First-principles data

| compound | space group | system | method | remark | result |
|---|---|---|---|---|---|
| Sc4Pt2AgCu | R-3m | neutral Sc-on-Pt antisite, 32-atom cell, from the pure elements | HSE06 | doubtful: it includes the strain energy of another functional's geometry | defect formation enthalpy ΔH_f 4.01 eV |
| Ba2Sn3PbTe6 | Cm, No. 8 | - | r2SCAN | - | average volume per atom 36.7 A^3/atom |
| Zr3Ir2RhGa3 | P-62m, No. 189 | (10-10) facet, 6.2 Å slab | HISS | doubtful: it includes the strain energy of another functional's geometry | surface formation energy 2.39 J/m2 |
| CoNiCu | P4mm, No. 99 | - | SCAN+rVV10 | - | calculated band gap 0.00 eV |
| FrInO2 | I-42d | (110) surface, 11.2 Å film | r2SCAN+rVV10 | - | valence band maximum below the vacuum level 4.70 eV |
| Ba5Sr4Mg | P4/mmm, No. 123 | (101) facet, 8.6 Å slab | r2SCAN+SOC | doubtful: it includes the strain energy of another functional's geometry | surface formation energy 0.42 J/m2 |
| YRh2Zn2 | P4/mbm | - | PBEsol | - | density of states within about 0.2 eV of the Fermi energy 0.321 states/eV per atom |
| Co3AsO8 | R-3m, No. 166 | Bi_{As} center, substitution level 1/4 | OFR2 | - | density of states within about 0.4 eV of the Fermi energy 0.654 states/eV per atom; electron spin polarization in an energy window around E_F -57.80 %; cell spin magnetic moment 8 μ_B; highest spin magnetic moment among all atomic sites 0.478 μ_B |
| Ba2SrV2O8 | R-3m, No. 166 | - | PET-MAD-S 1.6+D3(BJ) (machine-learned potential) | - | average volume per atom 15.2 A^3/atom |
| Pt2NiCu5 | R3m, No. 160 | (11-20) facet, 3.9 Å slab | optB88-vdW | - | magnetic moment per atom 0.13 Bohr magnetons per atom |
| MgCoGe | P4/nmm, No. 129 | (100) facet, 13.4 Å slab | r2SCAN | - | density of states within about 0.2 eV of the Fermi energy 0.726 states/eV per atom |
| CsRbHgSn | Amm2 | neutral Cs-on-Rb antisite, 32-atom cell, from the pure elements | MACE-MPA-0 (machine-learned potential) | - | defect formation enthalpy ΔH_f -0.02 eV |
| K17CaSe18 | Cm, No. 8 | - | LDA | - | calculated HOMO-LUMO gap 0.000 eV |
| Ta5Nb4Pd | P4/mmm | (110) surface, 9.3 Å film | rev-vdW-DF2 | - | E_vac − E_F 4.89 eV |
| K2SBr6 | Fm-3m, No. 225 | - | PET-MAD-S 1.6+D3(BJ) (machine-learned potential) | - | formation energy from the elements -1.12 eV per atom |
| PbTe3 | P4/nmm, No. 129 | (100) facet, 11.2 Å slab | r2SCAN | - | surface formation energy 0.26 J/m2 |
| Au4FBr3 | Cmm2, No. 35 | v_{F}[0] center, 32-atom supercell, referenced to the pure elements | rVV10 | - | defect formation enthalpy ΔH_f 2.67 eV |
| Na2PtTe2 | Cmc21 | (010) surface, 11.4 Å film | PBEsol | - | calculated minimum direct band gap 0.767 eV |
| TiW2NbSe8 | P-6m2 | Ta substituting for W, 1 in 8 | OFR2 | doubtful: the cells may differ in a second way, such as a distortion that only some of them made, so their differences needn't come from the stated change | density of states within about 0.4 eV of the Fermi energy 0.417 states/eV per atom |
| Cs4HF2Br | Pmmm, No. 47 | - | PBEsol | - | average volume per atom 33.1 A^3/atom |
| AgAu3Sb4Te4 | Cm | - | HSE06 | doubtful: it relaxed to a cell whose proportions differ from the given one's by over 8% | density of states within about 0.4 eV of the Fermi energy 0.185 states/eV per atom; E_mix (ref. AgSbTe and AuSbTe, both C2/m) 6.802 meV/atom |
| AgCuHgSnTe4 | I-4 | neutral Sn vacancy, 32-atom cell, from the pure elements | r2SCAN | - | defect formation enthalpy ΔH_f 2.31 eV |
| Cu3Au-type Ni3Sn | - | Ta_{Sn} center, substitution level 1/8 | r2SCAN | - | a-axis length 3.681 angstrom; ⟨d_NN⟩ (dopant site, 12-fold coordination) 2.564 angstrom; relative change in volume per atom -0.625 % |
| Mg6Si2N | Fm-3m, No. 225 | (111) facet, 9.8 Å slab | LDA | doubtful: it includes the strain energy of another functional's geometry | surface formation energy 0.86 J/m2 |